Simulation summary

We ran DFT-r2SCAN on an O atom (neighbours Ga at 1.87 Å (which has 5 O), Zn at 1.94 Å (4 O), Zn at 2.02 Å (5 O), Zn at 2.33 Å (5 O); 2.52 Å from the defect) at interstitial H (charge 0; as H on metal; nearest metals Zn at 1.8 Å, Zn at 1.8 Å, Zn at 2.1 Å, Zn at 2.4 Å and Ga at 3.0 Å) in amorphous In-Ga-Zn oxide (In:Ga:Zn = 1:3:6) (remark: a learned potential made the glass; the structure isn't a minimum in HSE06; this form is never the stable one in HSE06) and found that its A_iso(¹⁷O) is -15.2 MHz, its principal ¹⁷O HFCC (smallest in magnitude) is 1.1 MHz, its principal ¹⁷O hyperfine coupling constant of intermediate magnitude is 1.2 MHz and its ¹⁷O hyperfine coupling A_zz (largest-magnitude principal value) is -47.9 MHz. When an O atom (neighbours Ga at 1.81 Å (which has 3 O), Zn at 1.98 Å (4 O), In at 2.12 Å (5 O); 2.85 Å from the defect) at an O vacancy (charge +1; the missing O was bonded to 1 In, 1 Ga and 2 Zn; nearest metals Ga at 1.9 Å, In at 2.2 Å, Zn at 2.4 Å, Zn at 2.6 Å and Ga at 3.4 Å) in amorphous InGaZnO4 (cooled at 270 K/ps) is calculated with DFT-r2SCAN (remark: not checked against measurements; a learned potential made the glass; this form is never the stable one in HSE06), the A_iso(¹⁷O) is -44.9 MHz, the principal ¹⁷O HFCC (smallest in magnitude) is -34.3 MHz, the principal ¹⁷O hyperfine coupling constant of intermediate magnitude is -34.9 MHz and the ¹⁷O hyperfine coupling A_zz (largest-magnitude principal value) is -65.6 MHz. We ran LAK on r2SCAN geometries on an O atom (neighbours Ga at 1.87 Å (which has 4 O), Ga at 1.91 Å (4 O), Ga at 2.07 Å (5 O); H at 2.00 Å; 2.0 Å from the defect) at interstitial H (charge 0; as H on metal; nearest metals Ga at 2.0 Å, Ga at 2.1 Å, Ga at 2.3 Å, Ga at 2.5 Å and Ga at 3.0 Å) in Ga-Zn-O in the amorphous phase (Ga:Zn at. ratio 5:1) (remark: a learned potential made the glass; this form is never the stable one in HSE06) and found that its A_iso(¹⁷O) is -67.0 MHz, its principal ¹⁷O HFCC (smallest in magnitude) is -37.0 MHz, its principal ¹⁷O hyperfine coupling constant of intermediate magnitude is -38.0 MHz and its ¹⁷O hyperfine coupling A_zz (largest-magnitude principal value) is -126 MHz. When an O atom (neighbours Ga at 1.89 Å (which has 4 O), Ga at 1.95 Å (3 O), Ga at 2.02 Å (5 O); 2.61 Å from the defect) at an O vacancy (charge +1; the missing O was bonded to 3 Ga; nearest metals Ga at 1.8 Å, Ga at 2.2 Å, Ga at 2.2 Å, Ga at 2.7 Å and Ga at 3.4 Å) in In-Ga-O in the amorphous phase (In:Ga at. ratio 1:5) is calculated with LAK on r2SCAN geometries (remark: not checked against measurements; a learned potential made the glass; this form is never the stable one in HSE06), the A_iso(¹⁷O) is -79.0 MHz, the principal ¹⁷O HFCC (smallest in magnitude) is -69.0 MHz, the principal ¹⁷O hyperfine coupling constant of intermediate magnitude is -69.0 MHz and the ¹⁷O hyperfine coupling A_zz (largest-magnitude principal value) is -98.0 MHz. We ran DFT-r2SCAN on an O atom (neighbours Ga at 1.83 Å (which has 4 O), Ga at 1.87 Å (5 O), In at 2.16 Å (5 O); 3.25 Å from the defect) at an O vacancy (charge +1; the missing O was bonded to 1 Ga and 2 Zn; nearest metals Zn at 1.6 Å, Ga at 2.0 Å, Zn at 2.2 Å, Ga at 3.2 Å and In at 3.6 Å) in amorphous In-Ga-Zn-O (In:Ga:Zn = 1:4:1) (remark: not checked against measurements; a learned potential made the glass; this form is never the stable one in HSE06) and found that its A_iso(¹⁷O) is -25.7 MHz, its principal ¹⁷O HFCC (smallest in magnitude) is -15.5 MHz, its principal ¹⁷O hyperfine coupling constant of intermediate magnitude is -16.0 MHz and its ¹⁷O hyperfine coupling A_zz (largest-magnitude principal value) is -45.7 MHz. We ran LAK on r2SCAN geometries on an O atom (neighbours Ga at 1.88 Å (which has 4 O), Zn at 1.95 Å (4 O), Zn at 2.07 Å (4 O), Zn at 2.26 Å (5 O); H at 2.26 Å; 2.26 Å from the defect) at interstitial H (charge 0; as H on metal; nearest metals Zn at 1.8 Å, Ga at 2.6 Å, Ga at 2.7 Å, Ga at 2.9 Å and Zn at 3.1 Å) in amorphous In-Ga-Zn-O (In:Ga:Zn = 2:3:1) (remark: a learned potential made the glass; this form is never the stable one in HSE06) and found that its A_iso(¹⁷O) is -60.0 MHz, its principal ¹⁷O HFCC (smallest in magnitude) is -35.0 MHz, its principal ¹⁷O hyperfine coupling constant of intermediate magnitude is -36.0 MHz and its ¹⁷O hyperfine coupling A_zz (largest-magnitude principal value) is -108 MHz. We ran HSE06 on r2SCAN geometries on an O atom (neighbours Ga at 1.83 Å (which has 4 O), Ga at 1.87 Å (3 O), Ga at 1.92 Å (4 O); 3.03 Å from the defect) at an O vacancy (charge +1; the missing O was bonded to 2 In and 2 Ga; nearest metals Ga at 1.8 Å, In at 2.1 Å, In at 2.2 Å, Ga at 2.5 Å and Ga at 3.8 Å) in In-Ga-O in the amorphous phase (In:Ga at. ratio 1:2) (remark: not checked against measurements; a learned potential made the glass; this form is never the stable one in HSE06) and found that its A_iso(¹⁷O) is -37.0 MHz, its principal ¹⁷O HFCC (smallest in magnitude) is -22.2 MHz, its principal ¹⁷O hyperfine coupling constant of intermediate magnitude is -22.6 MHz and its ¹⁷O hyperfine coupling A_zz (largest-magnitude principal value) is -66.1 MHz. We ran HSE06 on r2SCAN geometries on an O atom (neighbours Ga at 1.84 Å (which has 4 O), Ga at 1.92 Å (4 O), Zn at 2.02 Å (4 O); 2.56 Å from the defect) at interstitial H (charge 0; as H on metal; nearest metals Zn at 1.7 Å, Ga at 2.5 Å, Ga at 2.8 Å, Ga at 2.9 Å and In at 2.9 Å) in amorphous In-Ga-Zn-O (In:Ga:Zn = 1:2:1) (remark: a learned potential made the glass; this form is never the stable one in HSE06) and found that its A_iso(¹⁷O) is -24.5 MHz, its principal ¹⁷O HFCC (smallest in magnitude) is -14.2 MHz, its principal ¹⁷O hyperfine coupling constant of intermediate magnitude is -14.4 MHz and its ¹⁷O hyperfine coupling A_zz (largest-magnitude principal value) is -44.8 MHz. When an O atom (neighbours Ga at 1.83 Å (which has 3 O), Zn at 1.94 Å (4 O), Zn at 1.97 Å (4 O); 2.73 Å from the defect) at an O vacancy (charge +1; the missing O was bonded to 1 In, 1 Ga and 2 Zn; nearest metals Zn at 1.8 Å, Ga at 1.9 Å, In at 2.2 Å, Zn at 2.4 Å and In at 3.4 Å) in amorphous In-Ga-Zn-O (In:Ga:Zn = 1:1:2) is calculated with DFT-r2SCAN (remark: not checked against measurements; a learned potential made the glass; it may ionize in a larger cell; this form is never the stable one in HSE06), the A_iso(¹⁷O) is -49.3 MHz, the principal ¹⁷O HFCC (smallest in magnitude) is -37.8 MHz, the principal ¹⁷O hyperfine coupling constant of intermediate magnitude is -38.0 MHz and the ¹⁷O hyperfine coupling A_zz (largest-magnitude principal value) is -72.2 MHz. We ran DFT-r2SCAN on an O atom (neighbours Ga at 1.85 Å (which has 4 O), Zn at 2.00 Å (5 O), In at 2.24 Å (5 O); 2.35 Å from the defect) at an O vacancy holding one H (charge 0; as H on metal; the missing O was bonded to 3 In and 1 Ga; nearest metals In at 1.8 Å, In at 1.9 Å, In at 2.5 Å, In at 3.3 Å and In at 3.4 Å) in amorphous In-Ga-Zn-O (In:Ga:Zn = 4:1:1) (remark: not checked against measurements; a learned potential made the glass; it may ionize in a larger cell; this form is never the stable one in HSE06) and found that its A_iso(¹⁷O) is -59.2 MHz, its principal ¹⁷O HFCC (smallest in magnitude) is -47.5 MHz, its principal ¹⁷O hyperfine coupling constant of intermediate magnitude is -47.7 MHz and its ¹⁷O hyperfine coupling A_zz (largest-magnitude principal value) is -82.4 MHz. When an O atom (neighbours Ga at 1.83 Å (which has 4 O), Zn at 2.07 Å (4 O), Zn at 2.07 Å (4 O), Zn at 2.08 Å (3 O); 3.25 Å from the defect) at an O vacancy (charge +1; the missing O was bonded to 2 Ga and 1 Zn; nearest metals Ga at 1.5 Å, Ga at 2.0 Å, Zn at 2.1 Å, Ga at 3.3 Å and Ga at 3.4 Å) in Ga-Zn-O in the amorphous phase (Ga:Zn at. ratio 1:1) is calculated with LAK on r2SCAN geometries (remark: not checked against measurements; a learned potential made the glass; this form is never the stable one in HSE06), the A_iso(¹⁷O) is -36.2 MHz, the principal ¹⁷O HFCC (smallest in magnitude) is -26.4 MHz, the principal ¹⁷O hyperfine coupling constant of intermediate magnitude is -26.8 MHz and the ¹⁷O hyperfine coupling A_zz (largest-magnitude principal value) is -55.5 MHz. We ran DFT-r2SCAN on an O atom (neighbours Ga at 1.85 Å (which has 4 O), Ga at 1.85 Å (3 O), Zn at 1.98 Å (5 O); 3.0 Å from the defect) at an O vacancy (charge +1; the missing O was bonded to 1 Ga and 2 Zn; nearest metals Ga at 1.8 Å, Zn at 2.0 Å, Zn at 2.3 Å, Zn at 3.1 Å and Zn at 3.1 Å) in amorphous In-Ga-Zn-O (In:Ga:Zn = 1:1:4) (remark: not checked against measurements; a learned potential made the glass; this form is never the stable one in HSE06) and found that its A_iso(¹⁷O) is -46.6 MHz, its principal ¹⁷O HFCC (smallest in magnitude) is -37.4 MHz, its principal ¹⁷O hyperfine coupling constant of intermediate magnitude is -37.6 MHz and its ¹⁷O hyperfine coupling A_zz (largest-magnitude principal value) is -64.9 MHz.